Simulation summary

crystal  case  theory  remark  result
CsCl-type NiAl Σ75 (3 -4 0)/(2 -11 10) asymmetric grain boundary (θ = 52.2°) with O solute atoms  lowest-energy decoration found, 3.25 solute atoms per nm²  DFT (r2SCAN)  not checked against measurements; counted from an added atom in the bulk, though it's lower there on a host's site; a lower structure may exist; may depend on the cell's size  segregation energy from an interstitial site in bulk NiAl (negative if bound) (mean per solute atom) -2.75 eV
amorphous indium gallium oxide with an atomic In:Ga ratio of 2:1  O atom (neighbours In at 2.05 Å (which has 5 O), In at 2.13 Å (6 O), In at 2.17 Å (6 O)), defect-free, melt-quenched sample 6  LAK ΔSCF on r²SCAN geometries  not checked against measurements; a learned potential made the glass  core-level O 1s binding-energy shift (relative to its element's mean in the defect-free film) -0.21 eV
nitrogen substituting for oxygen near the interface of amorphous HfO2 on amorphous SiO2  d = 1.3 Å from interface 1 into a-HfO2, local coordination 3 × Hf  hybrid DFT (HSE06)  one site in one model; a metastable level; this method missed its lab check  transition level above valence band of amorphous HfO2 (0/-1) 1.95 eV; transition level below conduction band of amorphous HfO2 (0/-1) 3.60 eV; transition level above valence band of amorphous SiO2 (0/-1) 2.77 eV; transition level below conduction band of amorphous SiO2 (0/-1) 4.70 eV
zircon-type ZrSiO4  N substitutional on O (N_O), net magnetization 1 μB (q = +4), 2 μB (q = +3)  DD-r²SCAN  it has rearranged away from the named sites; the same atoms are lower as another defect; one charge is never the lowest (negative U); one vibration describes it poorly; such values missed their lab check  effective phonon energy (charge +4, along the +4/+3 configuration coordinate) 67 meV; Huang Rhys factor (charge +3, from the geometry of charge +4) 6.2; effective phonon energy (charge +3, along the +4/+3 configuration coordinate) 59 meV; emission width at 0 K (electron capture at charge +4) 0.42 eV
(0001)-oriented β-Si3N4 with 6.0 OH and 6.0 NH surface species per nm²  band of the Si-O stretch of OH bonded to Si (3 modes per cell) at the reacting site before the step O-H* + HfCl4 → O-HfCl3* + HCl, lateral cell size 1.5 nm²  DFT-PBEsol  not checked against measurements  infrared intensity (per cell, field normal to the surface) 79 km/mol
In-Ga-Zn oxide (amorphous, 1:1:4 metal atomic ratio)  Zn atom (bonded to 4 O at 1.93 to 2.09 Å) (the higher in coupling of 2 such), defect-free, melt-quenched sample 6  HSE06 on r²SCAN geometries  such values missed their lab check; a learned potential made the glass  quadrupole coupling C_Q of ⁶⁷Zn 16.7 MHz
SiFI3* → SiI3* + F* on Co/Si-terminated CoSi2(110)  -  RPBE//rev-vdW-DF2  the path may rise further; only an estimate, as no saddle converged; further bonds break past the saddle; the reactant is unbound in this method, so this means little; the top lies below the separated reactants or products  activation barrier from the adsorbed reactant -0.02 eV
Si at the coincidence interface of Rh(111) with O-terminated α-quartz SiO2(0001)  one solute atom per 0.81 nm², matched at 13:4 surface cells, rotated by 13.9°, SiO2 strained by -1.5% and -1.5%  RPBE  the same calculation in r2SCAN missed its lab check; an idealized interface, with no sites tried inside the SiO2; may depend strongly on the coverage; the fracture surfaces are metastable; the bare oxygen-rich face may have a lower form  Rice-Wang change in the work of separation per solute atom (negative if embrittling) (solute on the Rh fracture surface) 2.02 eV
surface-hydroxylated α-Al2O3(0001) with bridge-bonded OH at an areal density of 15.3 nm⁻²  band of the Al-O stretch of OH bonded to two Al (mixed with the bend of OH bonded to two Al; 3 modes per cell) at the reacting site after the step O-H* + O-MoF5* → (O)2MoF4* + HF (earlier: MoF6 binds at O-H and loses F as HF), lateral cell size 1.4 nm²  DFT-PBEsol  such values missed their lab check in r2SCAN+rVV10; the product may have lower forms; less sure, as it couples to atoms that were held  harmonic wavenumber (intensity-weighted mean) 689 cm-1
Al1 N1  K substitutional on Al (K_Al), net magnetization 1 μB (q = -1), 0 μB (q = -2)  hybrid DFT (HSE06)  such values missed their lab check  relaxation energy (charge -1, from the geometry of charge -2) 0.75 eV; Huang Rhys factor (charge -1, from the geometry of charge -2) 16; effective phonon energy (charge -1, along the -1/-2 configuration coordinate) 39 meV; relaxation energy (charge -2, from the geometry of charge -1) 0.90 eV; Huang Rhys factor (charge -2, from the geometry of charge -1) 18; effective phonon energy (charge -2, along the -1/-2 configuration coordinate) 42 meV
aqueous cleavage of the Si-O bond of the silicon oxynitride cluster model Si(NH2)(OH)2-OSiH3 by HF with HCl  3 more waters included explicitly, 1 mol dm⁻³ etchant with its components already associated, proceeds associatively  LC-ωPBE-D3(BJ)/SMD//B3LYP-D4  this method missed its lab check  Gibbs energy of the reactant complex relative to the separated reactants (25 °C) -25.9 kJ/mol; Gibbs energy of the first transition state relative to the separated reactants (Si-F forms, 25 °C) -11.3 kJ/mol; Gibbs energy of the first intermediate relative to the separated reactants (adduct, 25 °C) -48.0 kJ/mol; Gibbs energy of the second transition state relative to the separated reactants (H transfer, 25 °C) -25.3 kJ/mol; Gibbs energy of the second intermediate relative to the separated reactants (adduct, 25 °C) -24.6 kJ/mol; Gibbs energy of the third transition state relative to the separated reactants (Si-O breaks, 25 °C) -5.2 kJ/mol
amorphous In-Ga-Zn oxide (In:Ga:Zn = 2:3:1)  O atom (bonded to 2 In and 1 Ga at 1.83 to 2.13 Å), defect-free, quenched sample 6  HSE06 on r²SCAN geometries  such values missed their lab check; a learned potential made the glass  quadrupole coupling C_Q of ¹⁷O 5.22 MHz